Simulation summary

Crystal & Space group & System & Theory & Result \\
\hline
wurtzite aluminum nitride & - & $\mathrm{C_{N}}$-$\mathrm{Sc_{Al}}$ complex & r²SCAN & E(d = 3.08 Å) − E(nearest pair) for q = -1 (lowest found) -0.52 eV; E(d = 3.64 Å) − E(nearest pair) for q = -1 (lowest found) -0.15 eV; E(d = 4.37 Å) − E(nearest pair) for q = -1 (lowest found) -0.04 eV \\
zinc-blende GaAs & F-43m & B on Ga's site next to Zn on Ga's site & r²SCAN & E(d = 5.67 Å) − E(nearest pair) for q = -1 (lowest found) 0.03 eV \\
beta-silicon nitride & P6$_3$/m & $\mathrm{C_{Si}}$-$\mathrm{Hf_{Si}}$ complex & r²SCAN & E(d = 3.89 Å) − E(nearest pair) for q = 0 (lowest found) 0.92 eV \\
baddeleyite (zirconia) & - & $\mathrm{N_{O}}$-$\mathrm{Sc_{Zr}}$ complex & r²SCAN & E(d = 4.63 Å) − E(nearest pair) for q = -2 (lowest found) -0.17 eV; E(d = 4.94 Å) − E(nearest pair) for q = -2 (lowest found) -0.18 eV \\
monoclinic hafnium oxide & P2$_1$/c & $\mathrm{V_{Hf}}$-$\mathrm{V_{O}}$ complex & r²SCAN & E(d = 3.57 Å) − E(nearest pair) for q = -2 (lowest found) 1.64 eV; E(d = 3.73 Å) − E(nearest pair) for q = -2 (lowest found) 2.01 eV; E(d = 3.92 Å) − E(nearest pair) for q = -2 (lowest found) 1.81 eV; E(d = 4.28 Å) − E(nearest pair) for q = -2 (lowest found) 1.93 eV; E(d = 4.52 Å) − E(nearest pair) for q = -2 (lowest found) 1.75 eV; E(d = 4.87 Å) − E(nearest pair) for q = -2 (lowest found) 1.76 eV \\
zincblende zinc selenide & F$\bar{4}$3m & $\mathrm{N_{Se}}$-$\mathrm{N_{Se}}$ complex & r²SCAN & E(d = 5.67 Å) − E(nearest pair) for q = -2 (lowest found) -0.23 eV \\
β-Ga2O3 & C2/m & S on O's site next to Sn on Ga's site & r²SCAN & E(d = 3.53 Å) − E(nearest pair) for q = +1 (lowest found) -0.28 eV; E(d = 3.65 Å) − E(nearest pair) for q = +1 (lowest found) -0.28 eV; E(d = 4.4 Å) − E(nearest pair) for q = +1 (lowest found) -0.08 eV \\
rhombohedral lanthanum aluminate & - & $\mathrm{Mg_{Al}}$-$\mathrm{V_{O}}$ complex & r²SCAN & E(d = 4.14 Å) − E(nearest pair) for q = +1 (lowest found) 0.11 eV; E(d = 4.34 Å) − E(nearest pair) for q = +1 (lowest found) 0.10 eV; E(d = 4.35 Å) − E(nearest pair) for q = +1 (lowest found) 0.11 eV \\
wurtzite zinc oxide & P6$_3$mc & $\mathrm{S_{O}}$-$\mathrm{Si_{Zn}}$ complex & r²SCAN & E(d = 3.23 Å) − E(nearest pair) for q = +2 (lowest found) -0.42 eV; E(d = 3.79 Å) − E(nearest pair) for q = +2 (lowest found) -0.65 eV; E(d = 4.57 Å) − E(nearest pair) for q = +2 (lowest found) -0.73 eV \\
CaF2 & Fm-3m & La on Ca's site next to O on F's site & r²SCAN & E(d = 4.51 Å) − E(nearest pair) for q = 0 (lowest found) 0.77 eV \\
diamond-cubic Ge & Fd-3m & Ga on Ge's site next to Sn on Ge's site & r²SCAN & E(d = 4.01 Å) − E(nearest pair) for q = -1 (lowest found) -0.08 eV; E(d = 4.71 Å) − E(nearest pair) for q = -1 (lowest found) -0.10 eV; E(d = 5.68 Å) − E(nearest pair) for q = -1 (lowest found) -0.09 eV \\
zincblende indium phosphide & F$\bar{4}$3m & $\mathrm{Si_{In}}$-$\mathrm{Si_{In}}$ complex & r²SCAN & E(d = 5.91 Å) − E(nearest pair) for q = +2 (lowest found) -0.24 eV \\
magnesium oxide & Fm$\bar{3}$m & $\mathrm{Li_{Mg}}$-$\mathrm{Na_{Mg}}$ complex & r²SCAN & E(d = 4.21 Å) − E(nearest pair) for q = -2 (lowest found) -0.04 eV \\
cubic scandium oxide & - & $\mathrm{N_{O}}$-$\mathrm{Si_{Sc}}$ complex & r²SCAN & E(d = 4.65 Å) − E(nearest pair) for q = 0 (lowest found) 0.56 eV; E(d = 4.8 Å) − E(nearest pair) for q = 0 (lowest found) 0.70 eV \\
cubic Y2O3 & Ia-3 & Ca on Y's site next to F on O's site & r²SCAN & E(d = 4.19 Å) − E(nearest pair) for q = 0 (lowest found) 0.29 eV; E(d = 4.33 Å) − E(nearest pair) for q = 0 (lowest found) 0.25 eV; E(d = 4.72 Å) − E(nearest pair) for q = 0 (lowest found) 0.25 eV \\
zinc-blende SiGe & F-43m & As on Si's site next to Sb on Si's site, an ordered alloy & r²SCAN & E(d = 5.55 Å) − E(nearest pair) for q = +2 (lowest found) -0.08 eV \\